DFT results

r²SCAN+rVV10 run on Ba8BiSb3Br4 (space group R-3m) finished: Ba 5p electron count per atom (filled states) = 6.0, band center ε_5p − E_VBM of occupied Ba states = -13.38 eV, Bi 6s electron count per atom (filled states) = 1.8, band center ε_6s − E_VBM of occupied Bi states = -8.98 eV, Bi 6p electron count per atom (filled states) = 5.0, band center ε_6p − E_VBM of occupied Bi states = -0.43 eV
DFT-r2SCAN run on La2MgAg4Zn3 (space group P-4m2) finished: La 5d electron count per atom (filled states) = 2.5, barycentre of the filled part of the La 5d band referenced to the Fermi energy = -1.93 eV, La 4f electron count per atom (filled states) = 0.2, barycentre of the filled part of the La 4f band referenced to the Fermi energy = -1.49 eV, Ag 4d electron count per atom (filled states) = 9.8, barycentre of the filled part of the Ag 4d band referenced to the Fermi energy = -5.18 eV
DFT-r2SCAN run on triclinic Zn3In2O6 (space group P1) finished: O 2p electron count per atom (filled states) = 5.1, band center ε_2p − E_VBM of occupied O states = -2.63 eV
r²SCAN+U run on monoclinic Cu2(OH)3Cl (space group C2/m) finished: Cu 3d electron count per atom (filled states) = 9.2, band center ε_3d − E_VBM of occupied Cu states = -3.66 eV, O 2p electron count per atom (filled states) = 5.1, band center ε_2p − E_VBM of occupied O states = -4.14 eV, H 1s electron count per atom (filled states) = 0.3, band center ε_1s − E_VBM of occupied H states = -6.52 eV
DFT-r2SCAN run on monoclinic RbEu(SO4)2 (space group C2/c) finished: Rb 4p electron count per atom (filled states) = 6.0, band center ε_4p − E_VBM of occupied Rb states = -7.74 eV, Eu 5d electron count per atom (filled states) = 1.1, band center ε_5d − E_VBM of occupied Eu states = -3.91 eV, Eu 4f electron count per atom (filled states) = 6.2, band center ε_4f − E_VBM of occupied Eu states = -0.89 eV
r²SCAN+rVV10 run on cubic Cs6RaCl8 (space group Fm-3m) finished: Cs 5p electron count per atom (filled states) = 6.0, band center ε_5p − E_VBM of occupied Cs states = -5.81 eV, Cl 3p electron count per atom (filled states) = 5.8, band center ε_3p − E_VBM of occupied Cl states = -0.34 eV
DFT-r2SCAN run on triclinic KAlAs2O7 (space group P-1) finished: As 4p electron count per atom (filled states) = 1.2, band center ε_4p − E_VBM of occupied As states = -4.80 eV, O 2p electron count per atom (filled states) = 5.0, band center ε_2p − E_VBM of occupied O states = -2.36 eV
DFT-r2SCAN run on cubic ZrCoIrGa (space group F-43m) finished: Zr 4d electron count per atom (filled states) = 3.1, barycentre of the filled part of the Zr 4d band referenced to the Fermi energy = -3.07 eV, Co 3d electron count per atom (filled states) = 7.8, barycentre of the filled part of the Co 3d band referenced to the Fermi energy = -2.15 eV, Ir 5d electron count per atom (filled states) = 8.0, barycentre of the filled part of the Ir 5d band referenced to the Fermi energy = -3.18 eV
DFT-r2SCAN run on orthorhombic Ba2Ag5GaAl4 (space group Amm2) finished: Ga 4p electron count per atom (filled states) = 2.7, barycentre of the filled part of the Ga 4p band referenced to the Fermi energy = -2.86 eV, Al 3p electron count per atom (filled states) = 2.7, barycentre of the filled part of the Al 3p band referenced to the Fermi energy = -3.07 eV
DFT-r2SCAN run on orthorhombic Mg2NbIr3 (space group Cmmm) finished: Nb 4d electron count per atom (filled states) = 4.1, barycentre of the filled part of the Nb 4d band referenced to the Fermi energy = -4.23 eV, Ir 5d electron count per atom (filled states) = 8.2, barycentre of the filled part of the Ir 5d band referenced to the Fermi energy = -3.43 eV
r²SCAN+rVV10 run on CaPb2SnBr8 (space group P2/m) finished: Pb 6s electron count per atom (filled states) = 2.0, band center ε_6s − E_VBM of occupied Pb states = -7.07 eV, Pb 6p electron count per atom (filled states) = 1.3, Sn 5s electron count per atom (filled states) = 2.0, band center ε_5s − E_VBM of occupied Sn states = -5.04 eV, Sn 5p electron count per atom (filled states) = 1.4
DFT-r2SCAN run on trigonal CaPt6B4 (space group P-3m1) finished: Pt 5d electron count per atom (filled states) = 8.9, barycentre of the filled part of the Pt 5d band referenced to the Fermi energy = -3.64 eV, B 2p electron count per atom (filled states) = 2.6, barycentre of the filled part of the B 2p band referenced to the Fermi energy = -4.88 eV
r²SCAN+rVV10 run on tetragonal ZnSb2 (space group P43212) finished: Zn 3d electron count per atom (filled states) = 10, band center ε_3d − E_VBM of occupied Zn states = -6.98 eV, Sb 5s electron count per atom (filled states) = 1.7, band center ε_5s − E_VBM of occupied Sb states = -9.17 eV, Sb 5p electron count per atom (filled states) = 3.7, band center ε_5p − E_VBM of occupied Sb states = -2.52 eV
r²SCAN+rVV10 run on triclinic Cs4La6OsBr13 (space group P-1) finished: Cs 5p electron count per atom (filled states) = 6.0, band center ε_5p − E_VBM of occupied Cs states = -10.98 eV, La 5d electron count per atom (filled states) = 1.9, band center ε_5d − E_VBM of occupied La states = -3.08 eV, La 4f electron count per atom (filled states) = 0.2, band center ε_4f − E_VBM of occupied La states = -3.06 eV
r²SCAN+rVV10 run on orthorhombic CsLaMnTe3 (space group Cmcm) finished: Cs 5p electron count per atom (filled states) = 6.0, band center ε_5p − E_VBM of occupied Cs states = -8.09 eV, La 5d electron count per atom (filled states) = 1.9, La 4f electron count per atom (filled states) = 0.2, band center ε_4f − E_VBM of occupied La states = -0.74 eV, Mn 3d electron count per atom (filled states) = 5.4
r²SCAN+U run on orthorhombic CsPbMoF6 (space group Imma) finished: Mo 4d electron count per atom (filled states) = 3.9, band center ε_4d − E_VBM of occupied Mo states = -2.69 eV, F 2p electron count per atom (filled states) = 5.6, band center ε_2p − E_VBM of occupied F states = -4.24 eV
r²SCAN+rVV10 run on AuSn3P (space group P21/m) finished: Au 5d electron count per atom (filled states) = 9.6, barycentre of the filled part of the Au 5d band referenced to the Fermi energy = -5.02 eV, Sn 5s electron count per atom (filled states) = 1.6, barycentre of the filled part of the Sn 5s band referenced to the Fermi energy = -6.76 eV, Sn 5p electron count per atom (filled states) = 2.3, barycentre of the filled part of the Sn 5p band referenced to the Fermi energy = -3.53 eV
r²SCAN+rVV10 run on monoclinic K2USb2S6 (space group C2/m) finished: K 3p electron count per atom (filled states) = 6.0, band center ε_3p − E_VBM of occupied K states = -14.12 eV, U 6d electron count per atom (filled states) = 2.4, U 5f electron count per atom (filled states) = 2.9, band center ε_5f − E_VBM of occupied U states = -0.69 eV, Sb 5s electron count per atom (filled states) = 1.9
r²SCAN+U run on hexagonal K2MnF6 finished: K 3p electron count per atom (filled states) = 6.0, band center ε_3p − E_VBM of occupied K states = -9.29 eV, Mn 3d electron count per atom (filled states) = 4.6, band center ε_3d − E_VBM of occupied Mn states = -3.08 eV, F 2p electron count per atom (filled states) = 5.6, band center ε_2p − E_VBM of occupied F states = -1.59 eV
r²SCAN+rVV10 run on Cs3Cu2SnBr9 (space group P-3m1) finished: Cs 5p electron count per atom (filled states) = 6.0, barycentre of the filled part of the Cs 5p band referenced to the Fermi energy = -7.68 eV, Cu 3d electron count per atom (filled states) = 9.7, barycentre of the filled part of the Cu 3d band referenced to the Fermi energy = -1.71 eV, Sn 5s electron count per atom (filled states) = 1.5, barycentre of the filled part of the Sn 5s band referenced to the Fermi energy = -6.77 eV
r²SCAN+rVV10 run on monoclinic C18H18N2S2 (space group Cc) finished: C 2p electron count per atom (filled states) = 2.8, band center ε_2p − E_VBM of occupied C states = -5.03 eV, H 1s electron count per atom (filled states) = 0.7, band center ε_1s − E_VBM of occupied H states = -6.08 eV, N 2p electron count per atom (filled states) = 3.5, band center ε_2p − E_VBM of occupied N states = -5.98 eV
r²SCAN+rVV10 run on orthorhombic C3H6AgClN4 (space group Pnma) finished: H 1s electron count per atom (filled states) = 0.6, band center ε_1s − E_VBM of occupied H states = -5.97 eV, Cl 3p electron count per atom (filled states) = 5.7, band center ε_3p − E_VBM of occupied Cl states = -1.99 eV
r²SCAN+rVV10 run on RbKAgCl3 (space group P21/m) finished: Rb 4p electron count per atom (filled states) = 6.0, band center ε_4p − E_VBM of occupied Rb states = -8.89 eV, K 3p electron count per atom (filled states) = 6.0, band center ε_3p − E_VBM of occupied K states = -11.33 eV, Ag 4d electron count per atom (filled states) = 9.9, band center ε_4d − E_VBM of occupied Ag states = -1.92 eV
DFT-r2SCAN run on orthorhombic Y3Cu5Al6 (space group Pmmn) finished: Y 4d electron count per atom (filled states) = 2.3, barycentre of the filled part of the Y 4d band referenced to the Fermi energy = -2.42 eV, Cu 3d electron count per atom (filled states) = 9.7, barycentre of the filled part of the Cu 3d band referenced to the Fermi energy = -3.62 eV, Al 3p electron count per atom (filled states) = 2.5, barycentre of the filled part of the Al 3p band referenced to the Fermi energy = -3.05 eV